Computed values

orthorhombic NiGe (space group Pnma, orthorhombic), under uniaxial strain of -1.5% in the [010] direction by r²SCAN => electron-phonon mass enhancement parameter λ 0.236, electron MFP at room temperature 12.17 nm
CoNiCuAl3 (space group P3m1), -0.8% biaxial strain in the (11-20) plane by r²SCAN => electron-phonon mass enhancement parameter λ 0.199, electron MFP at room temperature 20.41 nm
SnVTa (space group Imma, orthorhombic), keeping the TaVAl lattice by GGA-PBEsol => electron-phonon mass enhancement parameter λ 0.474, electron MFP at room temperature 2.892 nm
Ti3W2Zn (space group Cmmm) by r²SCAN => electron-phonon mass enhancement parameter λ 0.695, electron MFP at room temperature 3.237 nm
TiMoGe4 (space group Cmmm) by GGA-PBEsol => electron-phonon mass enhancement parameter λ 0.319, electron MFP at room temperature 8.552 nm
Pt3Cd (space group Cmmm) by r²SCAN => electron-phonon mass enhancement parameter λ 0.303, electron MFP at room temperature 9.207 nm
Al$_2$PdRu (space group Fm$\bar{3}$m, cubic) by GGA-PBEsol => electron-phonon mass enhancement parameter λ 0.191, electron MFP at room temperature 28.60 nm
Zr2HfN (space group Immm) by r²SCAN => electron-phonon mass enhancement parameter λ 0.350, electron MFP at room temperature 6.219 nm
Ni$_3$MgB (space group Pm$\bar{3}$m, cubic) by r²SCAN => electron-phonon mass enhancement parameter λ 0.786, electron MFP at room temperature 2.562 nm
face-centered cubic Pd, -1.6% equibiaxial strain in (110) by GGA-PBEsol => electron-phonon mass enhancement parameter λ 0.330, electron MFP at room temperature 8.106 nm
WV (space group P2$_1$/m, monoclinic) by GGA-PBEsol => electron-phonon mass enhancement parameter λ 0.374, electron MFP at room temperature 8.924 nm
ordered V$_3$Ge$_{0.5}$Si$_{0.5}$ (space group Pm$\bar{3}$, cubic) by GGA-PBEsol (remark: doubtful) => electron-phonon mass enhancement parameter λ 1.561, electron MFP at room temperature 0.730 nm